copper(I) oxide (Cu₂O) (Pn3̄m), S on the O site (S_O)
functional: HSE06
nearest-neighbour S–Cu distance, charge state 0: 2.09 angstrom
S displacement from the ideal lattice site, charge state 0: 0.02 angstrom